[HSE06 hybrid DFT] berndtite (SnS2) [P-3m1, #164], isolated sheet, 1 ML: calculated Eg^dir = 2.683 eV [measured: bulk SnS2 (CdI2 type (C6), P-3m1): smallest direct gap = 2.88 eV (direct transition, optical absorption)]
[PW91] HfO2 [Pca21], (100) surface, 5.3 Å film: ionization potential = 7.10 eV
[DFT (PBEsol)] NbCrGe [P-62m, #189]: cell volume per atom = 14.3 Å3/atom
[DFT (PBEsol)] Hf3Zr2Sn [Pmm2], Sc substituting for Zr (site 3 of 3), 1 in 8: a-axis lattice constant = 3.175 Å, b lattice parameter = 15.16 Å, c = 5.401 Å, mean dopant–neighbour distance over the 12 closest atoms = 3.129 Å, relative change in volume per atom = -0.022 %